formula; functional; remark; result
cubic titanium nitride (100)/tetragonal zinc aluminum selenide (100) Schottky contact; r2SCAN+rVV10 with HSE06 band edges; this method failed a lab check: a barrier's change between two metals on one substrate; "Schottky barrier Φn 0.09 eV; Schottky barrier Φp 3.14 eV"
lanthanum monotelluride in contact with gallium nitride (000-1); r2SCAN with HSE06 band edges; this method failed its lab check; "Schottky barrier Φn 1.73 eV; Schottky barrier Φp 1.42 eV"
tetragonal Mo3B2(201)/cubic magnesium oxide (100) Schottky contact; r2SCAN+rVV10 with HSE06 band edges; this method failed a lab check: a barrier's change between two metals on one substrate; "Schottky barrier Φn 3.40 eV; Schottky barrier Φp 3.29 eV"
I4/mmm VNi3(001) on F-43m BN(110); r2SCAN+rVV10 with HSE06 band edges; this method failed a lab check: a barrier's change between two metals on one substrate; "Schottky barrier Φn 3.00 eV; Schottky barrier Φp 2.80 eV"
lithium carbonate (001)–copper(111) interface; r2SCAN+rVV10 with HSE06 band edges; -; Schottky barrier Φn 4.10 eV
ZrGa2 in contact with α-Ga2O3(0001); r2SCAN with HSE06 band edges; this method failed its lab check; "Schottky barrier Φn 0.25 eV; Schottky barrier Φp 4.37 eV"
LaS on 3C-SiC(001); r2SCAN with HSE06 band edges; this method failed its lab check; "Schottky barrier Φn 1.18 eV; Schottky barrier Φp 1.04 eV"
Mo3Si on Si(111), with segregated Ti; r2SCAN with HSE06 band edges; this method failed its lab check; "Schottky barrier Φn 0.56 eV; Schottky barrier Φp 0.56 eV"